Calculated properties

Calculations on Hf2SnV2Te10 in P-3m1 with rVV10 yield a formation energy per atom of -0.39 eV/atom.

With HSE06, we obtain for PdNiK4S4 in C2/m a theoretical E_gap of 2.33 eV.